{"compound": "AlIn3O6", "space_group": "R32", "system": "R3 order with 38% unlike pairs", "method": "revTPSS", "remark": "doubtful: it includes the strain energy of another functional's geometry", "energy relative to the R3 order with 50% unlike pairs [meV/atom]": 5.500}
{"compound": "SnSb2O6", "space_group": "R3, no. 146", "system": "R3-ordered, unlike-pair fraction 35%", "method": "SevenNet-0 (machine-learned potential)", "energy relative to the R3 order with 50% unlike pairs [meV/atom]": -4.970}